{"compound": "Sn2AgLi3O6", "space_group": "P21", "method": "PBEsol", "me* [m₀]": 0.55}
{"compound": "potassium wolframate", "space_group": "I-42m", "method": "r2SCAN", "me* [m₀]": 0.73}
{"compound": "Ca3MgC6", "space_group": "Pm", "method": "PBEsol", "me* [m₀]": 0.83}
{"compound": "Mg2HgBeS4", "space_group": "R3m", "method": "HSE06", "me* [m₀]": 0.25}
{"compound": "In2YCsI6", "space_group": "R3", "method": "r²SCAN+SOC", "remark": "doubtful", "me* [m₀]": 2.78}
{"compound": "Zn4SnSe5", "space_group": "Imm2", "method": "LDA", "me* [m₀]": 0.69}
{"compound": "CsRb3Tl2Ag2Te4", "space_group": "Pm", "method": "OFR2", "me* [m₀]": 0.41}
{"compound": "sodium aluminum iodide", "space_group": "I-4", "method": "LDA", "remark": "doubtful", "me* [m₀]": 0.41}
{"compound": "PtZr3S4Se2Te2", "space_group": "P1", "method": "rVV10", "remark": "doubtful: the gap is so narrow that the bands may be inverted", "me* [m₀]": 0.49}
{"compound": "Cs2RbRhF6", "space_group": "R-3", "method": "PBEsol", "me* [m₀]": 1.91}
{"compound": "MgCd3Se2Te2", "space_group": "P3m1", "method": "GLLB-SC", "me* [m₀]": 0.13}
{"compound": "Sn2LiNa3O6", "space_group": "P1", "method": "MS0", "me* [m₀]": 0.41}
{"compound": "CdLi2SiSe2Te2", "space_group": "C2", "method": "PBEsol", "me* [m₀]": 0.17}
{"compound": "ZnLi2SiS4", "space_group": "Pmn21", "method": "PBEsol+D3", "me* [m₀]": 0.28}
{"compound": "HgAg2SiS3Te", "space_group": "Cm", "method": "r²SCAN+D3(BJ)-ATM", "me* [m₀]": 0.18}
{"compound": "SrBa2O3", "space_group": "Immm", "method": "PBEsol", "me* [m₀]": 0.50}
{"compound": "Sc2In2YN5", "space_group": "R3m", "method": "mBJ", "me* [m₀]": 0.69}
{"compound": "PbRhHfLi", "space_group": "F-43m", "method": "MS2", "me* [m₀]": 2.19}
{"compound": "SnZnPAs", "space_group": "I212121", "method": "rev-vdW-DF2", "remark": "doubtful: the gap is so narrow that the bands may be inverted", "me* [m₀]": 0.02}
{"compound": "Cd3ZnMgTe5", "space_group": "P1", "method": "r2SCAN", "me* [m₀]": 0.12}
{"compound": "ScMgRbCl6", "space_group": "P312", "method": "PBEsol", "remark": "doubtful", "me* [m₀]": 4.25}
{"compound": "Zn2Mg2S2SeTe", "space_group": "Pm", "method": "PBEsol", "me* [m₀]": 0.18}
{"compound": "LiSb3O4F2", "space_group": "Amm2", "method": "r²SCAN+D4", "remark": "doubtful", "me* [m₀]": 0.67}
{"compound": "Sn2RbCsO3", "space_group": "C2", "method": "PBEsol", "me* [m₀]": 0.96}